Calculated properties

At the HSE06 level, Mg on Hf's site near the interface of monoclinic HfO2(001) on amorphous SiO2 (1.2 Å into monoclinic HfO₂ from interface 2, site bonded to 7 O) (remark: one site in one model; involves a charge at which the stack's own anions bond to each other; this method missed its lab check; includes rebonding) shows an unrelaxed (vertical) level for charge 0→-1, measured up from the VBM of monoclinic HfO₂ of 5.98 eV, a relaxation energy after the vertical transition from charge 0 to -1 of 4.25 eV and a ΔQ = (Σ m_i ΔR_i²)^½ between charge states 0 and -1 of 13.4 amu^½ Å.